According to LAK on r2SCAN geometries, a Ga atom (neighbours O at 1.86, 1.87, 1.90, 2.00 and 2.00 Å; nearest metal Zn at 3.09 Å; 4.56 Å from the defect) at an O vacancy holding one H (charge 0; as H on metal; the missing O was bonded to 2 Ga; nearest metals Ga at 1.7 Å, Ga at 2.1 Å, Ga at 2.7 Å, Zn at 2.8 Å and Zn at 3.1 Å) in amorphous multicomponent oxide with In, Ga and Zn cations in a mole ratio of 1:4:1 (remark: a learned potential made the glass; it may ionize in a larger cell; this form is never the stable one in HSE06) has a net s spin on the atom (in its PAW sphere) of 0.002 electrons, a net p spin on the atom (in its PAW sphere) of 0.001 electrons and a net d spin on the atom (in its PAW sphere) of 0.000 electrons.

According to PBEsol on r2SCAN geometries, an In-for-Nb substitution (In_Nb) in niobium(III) nitride (NbN) [P-6m2] (remark: not checked against measurements) has a solution energy (against bulk In and bulk Nb) of 5.07 eV.

According to HSE, an Y–La defect pair (Y_Hf–La_Hf) in hafnium dioxide (HfO2) [Pca2_1] (charge -1, spin 1/2, about C1 symmetry, nucleus: Hf with 7 O at 2.04 to 2.23 Å, 3.02 Å from the atom with the most spin) (remark: this charge is never the stable one; the electron may be partly the host's own) has a net spin on the atom (in its Voronoi cell) of -0.006 electrons and a net d spin on the atom (in its PAW sphere) of -0.005 electrons.

At the r²SCAN level, O diffusion along the Σ5 (001) twist grain boundary in bcc Mo (remark: this method missed its lab check) shows an energy of the substitutional O above the most stable state of O there of 1.12 eV and an energy of the interstitial O above the most stable state of O there of 0.00 eV.